First-principles data

initially bare AlN(10-10), after adsorbing 3.2 HF per nm², removal of one surface atom as AlF3(g), 0.93 nm² cell by RPBE//r²SCAN+rVV10 (remark: not checked against measurements; an upper bound) => removal energy at the easiest site found, with any ligands taken from the surface 6.03 eV